Calculated properties

hexagonal FeRuBaS6 in P-6m2, #187; r2SCAN; near-Fermi-level density of states (DOS, window half-width ≈ 0.2 eV) 0.270 states/eV per atom
rhombohedral Ag4Ru in R-3m, #166; LDA; near-Fermi-level density of states (DOS, window half-width ≈ 0.2 eV) 0.830 states/eV per atom; largest on-site spin moment 0.000 μ_B
tetragonal Zn2RuY2 in I4/mmm, #139; optB88-vdW (remark: doubtful); near-Fermi-level density of states (DOS, window half-width ≈ 0.2 eV) 0.395 states/eV per atom
tetragonal PdMo2V3 in P4/mmm, #123; HSE06; near-Fermi-level density of states (DOS, window half-width ≈ 0.2 eV) 0.745 states/eV per atom